W2TiSiC4 (P3m1), (11-20) surface, 8.0 Å film by r2SCAN+SOC (remark: doubtful: it includes the strain energy of another functional's geometry) => γ<sub>surf</sub> 1.97 J/m^2
In<sub>2</sub>AlPSb<sub>2</sub> (Cm), P<sub>Al</sub><sup>0</sup> center (next to 2 P and 2 Sb), 36-atom host supercell, chemical potentials taken from the elemental phases by hybrid DFT (HSE06) (remark: doubtful: it includes the strain energy of another functional's geometry) => energy of formation 2.26 eV
Ti<sub>4</sub>VFe<sub>5</sub> (P4/mmm) by PET-OMat-S (machine-learned potential) => elastic constant C<sub>44</sub> 76.98 GPa, Voigt-Reuss-Hill Poisson ratio ν<sub>VRH</sub> 0.300, longitudinal wave velocity of the polycrystalline aggregate 6.608 km s⁻¹, transverse elastic wave velocity in the polycrystal 3.531 km s⁻¹, elastic Debye temperature θ<sub>D</sub> 503.5 K
Sc<sub>3</sub>BiTe<sub>2</sub> (I4/mmm), (110) facet, 5.8 Å thick layer by hybrid DFT (HSE06) => theoretical energy band gap 0.00 eV
MoW<sub>3</sub>Cr<sub>9</sub> (R3m) by r2SCAN+rVV10 => volume 12.8 Å3/atom
In<sub>4</sub>N<sub>3</sub>P (P3m1), Va<sub>In</sub><sup>0</sup> center (site 2 of 4), 32-atom host supercell, chemical potentials taken from the elemental phases by DFT (LDA) (remark: doubtful: it includes the strain energy of another functional's geometry) => energy of formation 5.02 eV
Cs<sub>2</sub>SnBrI<sub>3</sub> (Immm), (100) facet, 5.8 Å thick layer by DFT-PBEsol => E<sub>vac</sub> − E<sub>CBM</sub> 3.01 eV
CsO<sub>4</sub>Br (I4<sub>1</sub>/amd) by HSE06+BSE => E<sub>b</sub> (lowest direct exciton) 3.507 eV, first bright exciton energy E<sub>X</sub> 4.055 eV
BeZnS<sub>2</sub> (Pmn2<sub>1</sub>) by GLLB-SC => conduction-band effective mass 0.42 m₀
CoMoAs<sub>2</sub> (P6<sub>3</sub>/mmc), (10-10) facet, 14.8 Å thick layer by r2SCAN+rVV10 => work function φ 4.94 eV
CsAuC<sub>2</sub> (P4/mmm), (110) facet, 16.7 Å thick layer by HSEsol => E<sub>vac</sub> − E<sub>CBM</sub> 2.53 eV
Ca<sub>2</sub>MgWN<sub>4</sub> (Pmn2<sub>1</sub>), (110) facet, 9.5 Å thick layer by HISS => E<sub>vac</sub> − E<sub>CBM</sub> 1.18 eV